First-principles data

Compound & Case & Method & Remark & Zero-point correction to the activation energy of diffusion [eV] \\
\hline
an extra Ar atom in amorphous TiN & mean over cells & r2SCAN & not checked against measurements; the glass itself settled at a site, which makes this unsure; a most stable site has a host atom moved to another place, and a lower one may have been missed; leaves out a cell with no converged saddle; a learned potential made the glass & 0.00 \\
excess nitrogen atom in a-Mo$_2$C & results from individual cells averaged & r2SCAN & not checked against measurements; a saddle's energy may be too low, if the glass itself settled; a most stable site has a host atom moved to another place, and a lower one may have been missed; a cell of the glass isn't fully settled; the settled glass's own saddles weren't calculated, which makes the barrier unsure; a learned potential made the glass & -0.02 \\